formula & symmetry & system & method & result \\
\hline
WTe$_{2}$ & - & ultrathin sheet & HSE06@PBE & computed direct gap E$_{g}$,dir 1.529 eV \\
InScN$_{2}$ & P4/mmm, tetragonal & uniaxially strained by -1% along [110] & LAK & electron band mass 0.15 m_e \\